According to BEEF-vdW, La2Pd2ZnHgGa4 (C222) has a formation energy from the elements of -0.6 eV atom⁻¹.

According to DFT-PBEsol, Na2BaSiSe4 (I-42m) has a formation energy from the elements of -1.2 eV atom⁻¹.

According to PET-OMat-S+D3(BJ) (machine-learned potential), YClBr2 (C2/m) has a formation energy from the elements of -2.3 eV atom⁻¹.

At the hybrid DFT (HSE06) level, La2HfN (Immm) shows a formation energy from the elements of -0.8 eV atom⁻¹.